Simulation summary

Crystal, Symmetry, System, Method, Remark, Result
β-Ga2O3, C2/m, "Tc on Ga's site, on the Ga site with 6 O neighbours at a mean 2.00 Å, net spin 3 μB at charge +1 and 2 μB at charge 0", HSE06 hybrid DFT, -, (0/+1) defect level above the top of the valence band 3.55 eV; (0/+1) defect level below the bottom of the conduction band 0.66 eV
YAG (YAG), -, zinc at an interstitial site, r2SCAN with HSE06 band edges, a lower state may be missing; a charge may not be stable; the host's gap may be too narrow, (+1/+2) defect level above the top of the valence band 5.33 eV; (+1/+2) defect level below the bottom of the conduction band 0.92 eV; (0/+1) defect level above the top of the valence band 5.34 eV; (0/+1) defect level below the bottom of the conduction band 0.91 eV
ceria (cerium dioxide), -, copper at an interstitial site, DD-RSH-CAM, a lower state may be missing; less sure for a partly filled d or f shell; r2SCAN misplaces the host's 4f levels; a charge may not be stable; this method missed its lab check, (+2/+3) defect level above the top of the valence band 0.24 eV; (+2/+3) defect level below the bottom of the conduction band 4.89 eV
beta-silicon nitride, -, "hydrogen at an interstitial site, in its lowest form at each charge", DD-r2SCAN, not checked against measurements, (-1/+1) defect level above the top of the valence band 3.91 eV; pressure coefficient of the (+1/-1) transition level relative to the valence band maximum 7 meV/GPa; linear pressure coefficient of E_CBM − ε(+1/-1) 7 meV/GPa
monoclinic hafnia, P21/c, "oxygen vacancy defect paired with tin replacing hafnium, on the O site with 3 Hf neighbours at a mean 2.08 Å, net spin 0 μB at charge 0 and 1 μB at charge -1", HSE06 hybrid DFT, -, (-1/0) defect level above the top of the valence band 4.69 eV; (-1/0) defect level below the bottom of the conduction band 1.03 eV
c-indium(III) oxide, -, "hydrogen at an interstitial site paired with an oxygen vacancy defect, net spin 1 μB at charge +2 and 0 μB at charge +1, in a metastable form at charge +2", HISS, one charge is never the lowest (negative U); the pair isn't bound at some charges; this method missed its lab check, (+1/+2) defect level above the top of the valence band 2.03 eV; (+1/+2) defect level below the bottom of the conduction band 1.51 eV
4H-silicon carbide, -, "oxygen at an interstitial site paired with a native carbon interstitial, in its lowest form at each charge", HSE06 hybrid DFT, not checked against measurements, (0/+1) defect level above the top of the valence band 1.96 eV; pressure coefficient of the (+1/0) transition level relative to the valence band maximum -4 meV/GPa; linear pressure coefficient of E_CBM − ε(+1/0) 6 meV/GPa
Sn on S's site in free-standing monolayer SnS (puckered), -, -, rev-vdW-DF2, such values missed their lab check, (0/+1) defect level above the top of the valence band 0.39 eV; (0/+1) defect level below the bottom of the conduction band 1.12 eV; defect level ε(+1/0) with respect to the vacuum level -4.40 eV; (-1/0) defect level above the top of the valence band 1.12 eV; (-1/0) defect level below the bottom of the conduction band 0.39 eV; defect level ε(0/-1) with respect to the vacuum level -3.67 eV
bixbyite yttria, -, molybdenum at an interstitial site, r2SCAN with HSE06 band edges, a lower state may be missing; less sure for a partly filled d or f shell; an unsure finite-size correction; the host's gap may be too narrow, (+5/+6) defect level above the top of the valence band 0.91 eV; (+5/+6) defect level below the bottom of the conduction band 4.75 eV
vacancy of Se beside a vacancy of Se across the layer in free-standing monolayer SnSe (puckered), -, -, dielectric-dependent range-separated hybrid r2SCAN, the same atoms are lower as another defect; an unsure charge correction; such values missed their lab check, (-2/-1) defect level above the top of the valence band 1.65 eV; (-2/-1) defect level below the bottom of the conduction band 0.54 eV; defect level ε(-1/-2) with respect to the vacuum level -3.43 eV
2H-WS2, P63/mmc, Mg on W's site, HSE06 hybrid DFT, -, (-1/0) defect level above the top of the valence band 0.26 eV; (-1/0) defect level below the bottom of the conduction band 1.33 eV; (-2/-1) defect level above the top of the valence band 0.95 eV; (-2/-1) defect level below the bottom of the conduction band 0.64 eV
GaAl7N8, Cm, "H on N's site, an ordered alloy, on the 4b site with 3 Al + 1 Ga neighbours at a mean 1.90 Å", G0W0 from r2SCAN + r2SCAN relaxation energies, a charge may not be stable; the host's gap may be too narrow; not converged with the cell's size; not checked against measurements, (-2/-1) defect level above the top of the valence band 5.43 eV